Simulation summary

Calculations on a Zn atom (bonded to 5 O at 2.01 to 2.40 Å) in amorphous multicomponent oxide with In, Ga and Zn cations in a mole ratio of 2:1:2 (no defects, quench #5) with LAK on r2SCAN geometries (remark: such values missed their lab check; a learned potential made the glass) yield a ⁶⁷Zn C_Q of 17.3 MHz.
With LAK on r2SCAN geometries, we obtain for a Zn atom (bonded to 4 O at 1.96 to 2.12 Å) (the higher in coupling of 2 such) in amorphous Ga-Zn-O with Ga:Zn = 1:5 (no defects, quench #4) (remark: such values missed their lab check; a learned potential made the glass) a ⁶⁷Zn C_Q of 39.1 MHz.
Calculations on a Zn atom (bonded to 4 O; 3.72 Å from the defect) at interstitial H (charge -1; as a hydroxyl; nearest metals Ga at 2.4 Å, Ga at 2.5 Å, Ga at 2.6 Å, Ga at 3.0 Å and In at 3.1 Å) in amorphous multicomponent oxide with In, Ga and Zn cations in a mole ratio of 1:4:1 with r²SCAN (remark: such values missed their lab check; a learned potential made the glass; metals trap two of the electrons, and in HSE06 such forms are almost never as stable as charge +1) yield a ⁶⁷Zn C_Q of 25.9 MHz and a quadrupolar asymmetry parameter η_Q of 0.78.
Calculations on a Zn atom (bonded to 4 O; 2.71 Å from the defect) at interstitial H (charge +1; as a hydroxyl; nearest metals In at 2.7 Å, Zn at 2.7 Å, Zn at 2.8 Å, In at 2.8 Å and In at 2.9 Å) in amorphous multicomponent oxide with In, Ga and Zn cations in a mole ratio of 4:1:1 with LAK on r2SCAN geometries (remark: such values missed their lab check; a learned potential made the glass) yield a ⁶⁷Zn C_Q of -27.0 MHz.